DD-PBE0 on r2SCAN geometries gives Rh interstitial in hydrogenated amorphous silicon carbonitride (a-SiCN:H, 39 at.% H) (charge +2, Fermi level at mid-gap, mean over cells' lowest sites) (remark: not checked against measurements; the glass is a bond-switching model; the glass settled further in some cells) a solution energy (against a free Rh atom) of -0.46 eV. PBEsol on r2SCAN geometries gives Coᵢ in TiTaN₂ (I4₁/amd) (an ordered alloy) (remark: not checked against measurements) a solution energy (against bulk Co) of 5.58 eV. r2SCAN+rVV10 gives one Cl2 molecule in phosphosilicate glass with one P to eight Si (modelled as Si32P4O74) (at one cell's lowest site, centred 3.07 Å from the nearest atom of the undisturbed glass, closest contact Cl to O 3.00 Å) (remark: not checked against measurements; the glass is a bond-switching model) a solution energy (from the free gas, negative if bound) of -0.64 eV and a zero-point correction to the solution energy of 0.02 eV. HSE06 on r2SCAN geometries predicts that an extra Zn atom in densified amorphous SiO2 (charge 0, mean over cells' lowest sites) (remark: not checked against measurements; the glass is a bond-switching model) has a solution energy (against a free Zn atom) of 0.42 eV. RPBE on r2SCAN geometries predicts that Pt_{N} in ZrN (Fm3̄m) (remark: not checked against measurements) has a solution energy (against bulk Pt and N2) of 4.93 eV. optB86b-vdW on r2SCAN geometries predicts that Mg_{Ni} in NiAl (Pm3̄m) (rich limits set by the pure elements or spontaneous vacancies, ignoring other compounds) (remark: not checked against measurements) has a solution energy (Ni-rich, Mg from bulk Mg) of 2.08 eV and a solution energy (Al-rich, Mg from bulk Mg) of 1.02 eV. HSE06 on r2SCAN geometries gives an additional ruthenium atom in an amorphous SiBCN matrix containing 8% hydrogen (charge -1, Fermi level at mid-gap, mean over cells' lowest sites) (remark: not checked against measurements; the glass is a bond-switching model; the guest binds to a flaw of the glass in some cells; the glass settled further in some cells) a solution energy (against a free Ru atom) of -3.94 eV. PBEsol on rescaled r2SCAN geometries gives Oᵢ in Ir (Fm3̄m) (most stable site, O next to 4 Ir, O taken from H2O with release of H2) (remark: the same calculation in r2SCAN missed its lab check on heats of solution) a solution energy (without zero-point energy) of 5.02 eV and a solution energy (with zero-point energy from r2SCAN) of 4.85 eV. r2SCAN+rVV10 gives one H2 molecule in fluorine-doped silicate glass (SiOF) with 7 at% F (Si₃₆F₈O₆₈ supercell) (at one cell's lowest site, centred 3.13 Å from the nearest atom of the undisturbed glass, closest contact H to O 2.92 Å) (remark: not checked against measurements; the glass is a bond-switching model) a solution energy (from the free gas, negative if bound) of -0.13 eV and a zero-point correction to the solution energy of 0.05 eV. HSE06 on r2SCAN geometries gives Tl interstitial in a-InGaZnO₄ (charge +3, Fermi level at mid-gap, mean over cells' lowest sites) (remark: not checked against measurements; a learned potential made the glass) a solution energy (against a free Tl atom) of -2.83 eV. PBEsol on r2SCAN geometries gives Ru_{N} in TiN (Fm3̄m) (rich limits set by the pure elements or spontaneous vacancies, ignoring other compounds) (remark: not checked against measurements) a solution energy (Ti-rich, Ru from bulk Ru) of 5.61 eV and a solution energy (N-rich, Ru from bulk Ru) of 8.15 eV. rev-vdW-DF2 on r2SCAN+rVV10 geometries predicts that one CO molecule in compacted SiO₂ glass (at one cell's lowest site, centred 2.42 Å from the nearest atom of the undisturbed glass, closest contact C to O 2.60 Å) (remark: not checked against measurements; the glass is a bond-switching model) has a solution energy (from the free gas, negative if bound) of 0.37 eV.